- orthorhombic BaH$_2$: DFT (r2SCAN) G$_{VRH}$ 18.17 GPa, VRH Young's modulus 45.71 GPa, Poisson's ratio ν$_H$ in the Hill approximation 0.258, longitudinal wave velocity of the polycrystalline aggregate 3.647 km/s, transverse wave speed c$_T$ in a polycrystalline solid 2.084 km/s
- Ba$_2$SrNb$_2$O$_8$ (space group R$\bar{3}$m): DFT (r2SCAN) E$_{form}$ -3.14 eV atom⁻¹
- CuAgCl$_2$ (space group P$\bar{4}$m2): PET-MAD-S 1.6 (machine-learned potential) cell volume per atom 22.5 Å^3/atom
- Ru (space group R$\bar{3}$m): DFT-PBEsol N(E) within ~0.2 eV of E$_F$ 0.850 states/eV per atom, average v$_F$ 5.490 10⁵ m/s
- SnZnSe$_2$ (space group P6$_3$mc): vdW-DF2 cell volume per atom 32.1 Å^3/atom
- GaSiTe3 (space group C2/m): r2SCAN+rVV10 density 5.434 g/cm³, average nearest-neighbor distance 2.536 angstrom, cell length a 6.875 angstrom, cell parameter along the b axis 11.92 angstrom, unit cell dimension c 7.516 angstrom, lattice angle β of the conventional cell 107.5 degrees
- Ca$_2$IrAgN (space group P4/mmm): MACE-MPA-0 (machine-learned potential) cell volume per atom 19.6 Å^3/atom
- NaTlO (space group R$\bar{3}$m): rev-vdW-DF2 E$_{form}$ -1.03 eV atom⁻¹
- NbFePtPd (space group I$\bar{4}$m2): PET-OMat-S (machine-learned potential) cell volume per atom 15.1 Å^3/atom
- Ba$_3$SrTa$_2$S$_9$ (space group P$\bar{3}$m1): DFT-PBEsol elastic tensor component C$_{13}$ 32.74 GPa, elastic tensor component C$_{33}$ 61.52 GPa, elastic tensor component C$_{44}$ 18.88 GPa, Poisson's ratio ν$_H$ in the Hill approximation 0.301, longitudinal wave velocity of the polycrystalline aggregate 4.031 km/s, transverse wave speed c$_T$ in a polycrystalline solid 2.151 km/s
- Ba2SrGa2 (space group P-3m1): DFT (LDA) N(E) within ~0.2 eV of E$_F$ 0.825 states/eV per atom
- Lu$_3$ScC$_2$F$_4$ (space group Cm): DFT (r2SCAN) (remark: doubtful) static k value 23.4
- ordered Ga$_{0.5}$Al$_{0.5}$S (space group P$\bar{6}$m2): HSE06+D3 density 3.031 g/cm³, average nearest-neighbor distance 2.314 angstrom, cell length a 3.565 angstrom, unit cell dimension c 16.01 angstrom, ⟨d⟩ from the S site to its 3 NNs 2.314 angstrom
- SrGeF (space group R$\bar{3}$m): SOGGA11 (remark: doubtful: it relaxed to a cell whose proportions differ from the given one's by over 8%) electron effective mass m* 0.08 m0
- NiPSe$_3$ (space group C2/m), (001) in-plane biaxial strain of +2.4%: hybrid DFT (HSE06) (remark: not the ground state) calculated electronic band gap 1.64 eV [measured: unstrained NiPSe3 (C2/m): optical gap 1.2 eV]
- LiCuIn$_2$Te$_4$ (space group I$\bar{4}$): DFT-PBEsol highest zone-center phonon frequency of the computed cell 349.8 1/cm, energy relative to the composition-weighted average of CuInTe$_2$ and LiInTe$_2$ in their I$\bar{4}$2d forms 5.037 meV atom⁻¹